Calculated properties

Mn$_2$GaSi [P4/mmm] by r2SCAN → ρ 6.61 g cm⁻³, decomposition energy (negative if stable) 97 meV/atom, energy of cohesion 3.70 eV/atom, N(E$_F$) 0.53 per eV per atom
PtTiO$_4$ [P2$_1$/c], spin-unpolarized by r2SCAN → ρ 7.94 g cm⁻³, energy of cohesion 5.58 eV/atom
Sr$_2$Mg$_3$O$_5$ [Pmmn] by r2SCAN → ρ 4.20 g cm⁻³, energy of cohesion 5.20 eV/atom
Zr$_3$Nb$_2$Sn$_2$Si [P6$_3$/mmc] by r2SCAN → ρ 7.44 g cm⁻³, decomposition energy (negative if stable) 44 meV/atom, energy of cohesion 5.75 eV/atom, N(E$_F$) 0.62 per eV per atom
Sr$_3$RhO$_5$ [C2/c] by r2SCAN → ρ 5.69 g cm⁻³, decomposition energy (negative if stable) 13 meV/atom, energy of cohesion 5.16 eV/atom, N(E$_F$) 0.14 per eV per atom
In$_4$B [C2/m] by r2SCAN → ρ 6.88 g cm⁻³, energy of cohesion 3.09 eV/atom, N(E$_F$) 0.37 per eV per atom
CrRu$_3$ [P6$_3$/mmc], spin-unpolarized by r2SCAN → ρ 11.32 g cm⁻³, energy of cohesion 5.50 eV/atom, N(E$_F$) 1.048 per eV per atom
K$_5$HfO$_3$N [P4/nmm] by r2SCAN → ρ 2.62 g cm⁻³, decomposition energy (negative if stable) 279 meV/atom, energy of cohesion 3.79 eV/atom
VPt2Sb3 [P-6m2] by r2SCAN+rVV10 → ρ 10.70 g cm⁻³, decomposition energy (negative if stable) 253 meV/atom, energy of cohesion 4.54 eV/atom, N(E$_F$) 0.51 per eV per atom
ScPt$_4$Al [I4/mmm] by r2SCAN → ρ 15.33 g cm⁻³, decomposition energy (negative if stable) 52 meV/atom, energy of cohesion 6.13 eV/atom, N(E$_F$) 0.29 per eV per atom
LiNiPd$_2$ [P4/mmm] by r2SCAN → ρ 8.82 g cm⁻³, decomposition energy (negative if stable) 86 meV/atom, energy of cohesion 3.78 eV/atom, N(E$_F$) 0.43 per eV per atom
Co$_3$Ge [Pm$\bar{3}$m] by r2SCAN → ρ 9.01 g cm⁻³, decomposition energy (negative if stable) 117 meV/atom, energy of cohesion 4.43 eV/atom, N(E$_F$) 0.63 per eV per atom
Li$_2$CdGeSe$_4$ [Pmn2$_1$] by r2SCAN+rVV10 → ρ 4.39 g cm⁻³, decomposition energy (negative if stable) -22 meV/atom, energy of cohesion 3.30 eV/atom; vs observed: Li2CdGeSe4 (orthorhombic): density = 4.357 g/cm³ (calculated from X-ray cell)
Ca$_2$Fe$_2$TaN$_5$ [Pnnm] by r2SCAN → ρ 5.74 g cm⁻³, decomposition energy (negative if stable) 101 meV/atom, energy of cohesion 5.39 eV/atom
YVI$_5$ [P2/c] by r2SCAN+U+rVV10 → ρ 4.85 g cm⁻³, decomposition energy (negative if stable) 9 meV/atom
LiWO$_3$ [Cc] by r2SCAN+U → ρ 7.68 g cm⁻³, decomposition energy (negative if stable) 38 meV/atom, N(E$_F$) 0.05 per eV per atom